Within DFT (r2SCAN), Cu5 Ni2 Sb4 Sn4 (No. 164) is found to have a formation enthalpy of -0.03 eV atom⁻¹. Ag2 K4 Se1 (No. 122) was studied in r2SCAN+rVV10, where its formation enthalpy equals -0.39 eV atom⁻¹. Co1 Sc6 Te2 (No. 189) was studied in DFT (r2SCAN), where its formation enthalpy equals -0.69 eV atom⁻¹. Within DFT (r2SCAN), Pd1 Ta1 W2 (No. 123) is found to have a formation enthalpy of -0.20 eV atom⁻¹. Within r2SCAN+rVV10, Pd1 Se3 Sr4 (No. 187) is found to have a formation enthalpy of -1.86 eV atom⁻¹. Within DFT (r2SCAN), Al3 P5 Sn1 Zn1 (No. 1) is found to have a formation enthalpy of -0.55 eV atom⁻¹. Cl4 Gd1 Na1 (No. 2) was studied in DFT (r2SCAN), where its formation enthalpy equals -2.44 eV atom⁻¹. Ca8As2S5 (Cmc21) was studied in DFT (r2SCAN), where its formation enthalpy equals -2.07 eV atom⁻¹.